First-principles data

Task: estimate the r2SCAN+rVV10 result for Pt2BiSb in Pbcm.
Answer: calculated VBM–CBM gap 0.00 eV

Q: What does r2SCAN+D4 give for rhombohedral boron monoselenide (BSe) in R3m?
A: The interlayer slip barrier per unit area is 0.85 meV/Å^2 and the sliding barrier ΔE_slide (larger value if there are two inequivalent gaps) is 0.85 meV/Å^2.

Q: What does DFT (r2SCAN) give for W3ReSi8 in Cmmm?
A: The net magnetic moment μ is 0.00 Bohr magnetons per atom.

Q: What does hybrid DFT (HSE06) give for triclinic Ga8O28PbTi7 in P1?
A: The calculated band gap in the presence of spin-orbit coupling is 3.38 eV, the density is 4.63 g/cm³ and the E_compound − E_competing phases is 88 meV atom⁻¹.

Q: What does r2SCAN+rVV10 give for CsRbCd2Cl6 in Pmn21?
A: The density is 3.90 g/cm³, the E_compound − E_competing phases is 11 meV atom⁻¹ and the cohesive energy per atom is 3.03 eV per atom.

Task: estimate the DFT (r2SCAN) result for the (10-14) surface of takedaite (tricalcium borate).
Answer: surface energy per unit area 0.83 J m-2

Q: What does r2SCAN+rVV10 give for trigonal Cu5Sb2Sn4 in P-3m1?
A: The V/N is 19.4 Å^3/atom.

Task: estimate the DFT (r2SCAN) result for hexagonal CTeZr2 in P63/mmc.
Answer: density 7.33 g/cm³, E_compound − E_competing phases -29 meV atom⁻¹, cohesive energy per atom 6.37 eV per atom and total DOS at the Fermi energy 0.21 per eV per atom

Q: What does r2SCAN+rVV10 give for the (111) surface of AgHgCdTe3 in C2/m?
A: The surface energy per unit area is 0.32 J m-2.

Q: What does hybrid DFT (HSE06) give for triclinic CaK2Mn4NaO16SrY3 in P-1?
A: The calculated VBM–CBM gap is 1.68 eV.

Q: What does r2SCAN+rVV10 give for monoclinic AsBr3Rb4 in P21?
A: The bulk modulus B_0 is 15 GPa.

Task: estimate the hybrid DFT (HSE06) result for tetragonal CoSe2Zn in I-42d.
Answer: calculated lowest direct bandgap 3.03 eV and calculated band gap in the presence of spin-orbit coupling 2.98 eV

Q: What does DFT (r2SCAN) give for monoclinic BaN2O2Si2 in P21/c?
A: The net magnetic moment μ is 0.00 Bohr magnetons per atom.

Task: estimate the hybrid DFT (HSE06) result for trigonal KO12RbTa2Te2 in P312.
Answer: ΔH_f -1.93 eV per atom

Task: estimate the DFT (r2SCAN) result for the (110) surface of orthorhombic B3BeO7Sc in C2221.
Answer: surface energy per unit area 0.83 J m-2

Q: What does DFT (r2SCAN) give for cubic LiO4V2 in Fd-3m?
A: The maximum on-site magnetic moment is 1.17 μB, the J_s is 0.51 T, the absolute spin polarisation at the Fermi level is 99 % and the energetic preference for ferromagnetism over the lowest-lying alternative ordering is 8 meV per magnetic atom.

Task: estimate the r2SCAN with spin-orbit coupling result for orthorhombic BiO8SbSc2 in Imm2.
Answer: proportion of Rashba-type spin texture at the CB edge calculated with r²SCAN 85 %, single-axis share of the spin texture at the conduction band minimum in r²SCAN 86 %, overall proportion of CBM spin polarization along one axis from r2SCAN 86 % and r2SCAN VBM valley splitting 0.000 meV

Task: estimate the hybrid DFT (HSE06) result for 2H-copper aluminum dioxide in P63/mmc.
Answer: calculated VBM–CBM gap 3.48 eV

Task: estimate the DFT (r2SCAN) result for hexagonal yttrium dialuminide (YAl2) in P6/mmm.
Answer: density 3.77 g/cm³, E_compound − E_competing phases 38 meV atom⁻¹, cohesive energy per atom 4.31 eV per atom and total DOS at the Fermi energy 0.39 per eV per atom
In the lab, YAl2 (Fd-3m) shows a density of 3.933 g/cm³ (X-ray density).

Task: estimate the DFT (r2SCAN) result for Ti3BeGe4Sb2 in P4/nmm.
Answer: ΔH_f -0.39 eV per atom

Task: estimate the r2SCANh result for trigonal AsN12Sc4Y7 in P3m1.
Answer: net magnetic moment μ 0.00 Bohr magnetons per atom

Q: What does DFT (r2SCAN) give for tetragonal HoO6OsSr2 in I4/m (remark: 4f moments left out)?
A: The maximum on-site magnetic moment is 1.37 μB, the J_s is 0.00 T and the energetic preference for ferromagnetism over the lowest-lying alternative ordering is -59 meV per magnetic atom.

Task: estimate the hybrid DFT (HSE06) result for orthorhombic Ge4HfO10 in Pnnm.
Answer: calculated lowest direct bandgap 4.92 eV

Q: What does DFT (r2SCAN) give for Nb6AgBi in Pm-3?
A: The V/N is 18.6 Å^3/atom.